DFT results

formula & symmetry & system & method & remark & result \\
\hline
Cs$_2$Ca$_2$PAs & P4mm & neutral Cs vacancy defect (next to 2 As, 4 Ca, 4 Cs and 4 P), 48-atom cell & GGA-PBEsol & doubtful & total magnetic moment per cell 0.445 Bohr magnetons; maximum site-projected spin moment 0.037 Bohr magnetons \\
Ga$_3$Se$_2$S & P3m1 & P-for-S substitution (site 2 of 2), 1 in 6 & HSE06+D3(BJ) & doubtful & total magnetic moment per cell 1 Bohr magnetons \\
UAgCu4 & F-43m & Zr substituting for U, 1 in 4 & HSE & not the ground state & total magnetic moment per cell 6.595 Bohr magnetons; maximum site-projected spin moment 1.984 Bohr magnetons \\
CaMg3O4 & Pmmm & N substituting for O (site 2 of 3), 1 in 16 & GGA-PBEsol & - & total magnetic moment per cell 1 Bohr magnetons; maximum site-projected spin moment 0.620 Bohr magnetons \\
YCuO$_3$ & Pbcm & N-for-O substitution (next to 2 Cu), 1 in 24 & r²SCAN & - & total magnetic moment per cell 1 Bohr magnetons; maximum site-projected spin moment 0.682 Bohr magnetons \\
MoCo$_5$ & P$\bar{6}$2m & Ir-for-Co substitution (next to 9 Co and 3 Mo), 1 in 30 & r²SCAN & doubtful: two programs disagree under PBEsol & total magnetic moment per cell 39.56 Bohr magnetons \\
B2 RhAl & Pm$\bar{3}$m & Ru-for-Al substitution, 12.5% Ru & GGA-PBEsol & doubtful & total magnetic moment per cell 1.557 Bohr magnetons \\
CrIr$_7$ & Fm$\bar{3}$m & Co-for-Cr substitution, 1 in 4 & GGA-PBEsol & doubtful & total magnetic moment per cell 5.18 Bohr magnetons \\
K2NiF4-type Ca$_2$SiO$_4$ & I4/mmm & vanadium-for-Ca substitution, 1 in 10 & optPBE-vdW & - & total magnetic moment per cell 3 Bohr magnetons; maximum site-projected spin moment 2.620 Bohr magnetons \\
Cs4HgP2 & R-3m & neutral P-on-Hg antisite, 28-atom cell & r²SCAN & - & total magnetic moment per cell 1 Bohr magnetons; maximum site-projected spin moment 0.180 Bohr magnetons \\
MgHgCdTe$_3$ & P3m1 & Al-for-Hg substitution (site 2 of 2), 1 in 6 & GGA-PBEsol & doubtful & total magnetic moment per cell 0.368 Bohr magnetons; maximum site-projected spin moment 0.038 Bohr magnetons \\
Sr$_3$Fe$_3$Si$_2$SbO$_{14}$ & P321 & Mn-for-Fe substitution, 1 in 6 & r²SCAN & not the ground state & total magnetic moment per cell 29 Bohr magnetons; maximum site-projected spin moment 3.921 Bohr magnetons \\